DFT results

Al3As5Ga3Sb (No. 6), neutral vacancy on the arsenic sublattice (site 2 of 5), 24-atom supercell by mTASK -> calculated HOMO-LUMO energy gap ΔEHL 0.000 eV